DFT results

According to r²SCAN, ScRe$_{5}$ (C2/m, #12) has a formation energy of 0.04 eV per atom.
At the v2-sregTM level, AlGaN$_{2}$ (P2$_{1}$/m, #11) shows a density of states within about 0.2 eV of the Fermi energy of 0.210 states/eV per atom.
At the AM05 level, AlBiO$_{3}$ (C2/m, #12) (ε$_{biax}$ = +2% in the (001) plane) shows a V/N of 12.5 A^3/atom.
According to GGA-PBEsol, CrHfF$_{6}$ (I4/mmm, #139) (ferromagnetic order) has a net magnetization of 0.50 Bohr magnetons per atom.
According to MACE-MPA-0 (machine-learned potential), Ba$_{2}$CuAsBi (Cmc2$_{1}$, #36) has a V/N of 34.7 A^3/atom.
When CdSc2S4 (spinel, Fd-3m) is measured, the optical gap is 2.3 eV (optical absorption). At the SCAN0 level, CdSc2S4 (R-3m) shows a calculated E$_{g}$^dir of 4.415 eV.
At the HSE06 level, Mg$_{2}$Pb$_{3}$GeSn$_{2}$Te$_{8}$ (C2/m, #12) shows a crystal density of 6.716 g/cc, an average distance from each atom to its closest neighbor of 3.085 Å, a cell length a of 15.33 Å, a length of lattice vector b of 8.887 Å, a lattice parameter c of 8.874 Å and a conventional unit cell angle β of 125.1 degrees.
According to r²SCAN, Rb$_{3}$AgH$_{4}$ (Imm2, #44) has a crystal density of 3.467 g/cc, an average distance from each atom to its closest neighbor of 2.154 Å, a cell length a of 6.222 Å, a length of lattice vector b of 8.761 Å, a lattice parameter c of 6.472 Å and an average first-shell bond length around the Rb site of 3.034 Å.
At the GGA-PBEsol level, TaCo$_{4}$Cu (F$\bar{4}$3m, #216) (ε$_{biax}$ = +1.5% in the (001) plane) shows a V/N of 11.7 A^3/atom.
At the r²SCAN level, CoPdAu$_{2}$In (P3m1, #156) (remark: doubtful: it includes the strain energy of another functional's geometry) shows a formation energy of -0.06 eV per atom.
According to r²SCAN, FeCoPd$_{4}$Cu$_{10}$ (C2/m, #12) has a net magnetization of 0.32 Bohr magnetons per atom.
According to GGA-PBEsol, Sr2La2NiW2O12 (R-3m) (remark: doubtful) has a harmonic mean of the directional hole effective masses of 2.008 m0.